Calculated properties

LAK on r2SCAN geometries run on InGaZnO4 (amorphous), In atom (bonded to 6 O; 3.71 Å from the defect) at an O vacancy holding one H (charge +1; as H on metal; the missing O was bonded to 1 In, 1 Ga and 2 Zn; nearest metals Ga at 2.0 Å, Zn at 2.2 Å, Zn at 2.4 Å, In at 3.0 Å and Ga at 3.1 Å) (remark: such values missed their lab check, which had only other elements; a learned potential made the glass) finished: C_Q(¹¹⁵In) = -152 MHz
DFT (r2SCAN) run on O at the Σ13 symmetric tilt grain boundary of hcp Ru with boundary plane (31-40) and tilt axis [0001], in the boundary plane on an Ru site, 1 solute per 0.83 nm² (remark: this method missed its lab check; the solute relaxes over 1 Å off that site) finished: segregation energy relative to an interstitial site in bulk Ru (negative = favorable segregation) = -1.26 eV
transition-state theory on optB88-vdW//r2SCAN+rVV10 run on a-SiO2 slab with 4.1 surface OH per nm², (tert-butylimido)tris(dimethylamido)tantalum adsorbed, slab cell with a surface area of 1.45 nm² (remark: not checked against measurements; one patch of a glass that a learned potential made; the slab has a lower form) finished: activation energy for molecular desorption from the Arrhenius equation at 250 °C = 1.64 eV, base-10 logarithm of the rate constant for desorption of the intact molecule in s⁻¹ at 150 °C = 0.7, base-10 logarithm of the rate constant for desorption of the intact molecule in s⁻¹ at 250 °C = 4.4, base-10 logarithm of the rate constant for desorption of the intact molecule in s⁻¹ at 350 °C = 6.9, base-10 logarithm of the rate constant for desorption of the intact molecule in s⁻¹ at 450 °C = 8.7
r2SCAN+rVV10 run on hydroxylated α-Al2O3(0001), with 15.3 bridging OH per nm², reaction O-H* + O-AlMe2* → (O)2AlMe* + CH4 (later ligand exchange; following O-H* + AlMe3 → O-AlMe2* + CH4; the grafted Al is bonded to one O and one OH of the surface), 1.37 nm² cell finished: interatomic distance of the newly created Al-O bond in the reaction product = 1.75 Å
PBEsol + Landauer transport run on Ru solute at the Σ19(116)[1-10] symmetric tilt GB in bcc Mo, on Mo sites, solute coverage 1.63 atoms/nm² (remark: the same calculation in r2SCAN missed its lab check on pure metals' clean boundaries; may not be converged) finished: ΔRA relative to the clean boundary = -0.018 fΩ m², area-specific resistance = 0.802 fΩ m², mean probability of electron backscattering at the interface = 50.5 %, Landauer–Büttiker conductance per unit area = 0.6296 ×10¹⁵ S/m²
PBEsol ΔSCF on r2SCAN+rVV10 geometries run on dimerized Si(100) (2×1) fully covered by OH/H pairs, one per dimer, with the OH groups in line along one side of the row, Cl atom (in Cl2MoO2; bonded to Mo; accepting an H bond from O; one of 2 alike) of reacted MoO2Cl2 (inserted into a surface Si-Si bond), adsorbed at a surface density of 0.85 × 10¹⁴ per cm² (remark: its lab check passed, but had no case like this; other products may be lower; less sure, as electrons probably drifted into a level that the hole pulls down) finished: Cl 2p3/2 BE (vs. E_vac of the adsorbate-free surface, one-point calibration to experiment) = 202.88 eV
hybrid DFT (HSE06) run on HfO2 with the monoclinic P21/c structure and dual cation substitution by Al (6.25%) and V (6.25%), zero pressure, one Hf28Al2V2O64 SQS (remark: not checked against measurements) finished: shortest axis of the pseudocubic unit cell = 5.093 Å, intermediate edge length of the pseudocubic cell = 5.103 Å, longest edge of the pseudocubic cell = 5.326 Å
transition-state theory on optB88-vdW//r2SCAN+rVV10 run on a-HfO2 slab with 6.7 surface OH per nm², reaction O-H* + RuCp2 → O-Ru(C5H5)* + CpH (RuCp2 = bis(cyclopentadienyl)ruthenium), cell footprint 1.19 nm², gas pressure set to 10 Pa (remark: r2SCAN+rVV10 missed its lab check on sticking probabilities; one patch of a glass that a learned potential made) finished: log10 of the net rate per site in s⁻¹ at 150 °C, ignoring competing reactions = -12.7, log10 of the net rate per site in s⁻¹ at 250 °C, ignoring competing reactions = -9.5, log10 of the net rate per site in s⁻¹ at 350 °C, ignoring competing reactions = -7.8, log10 of the net rate per site in s⁻¹ at 450 °C, ignoring competing reactions = -6.7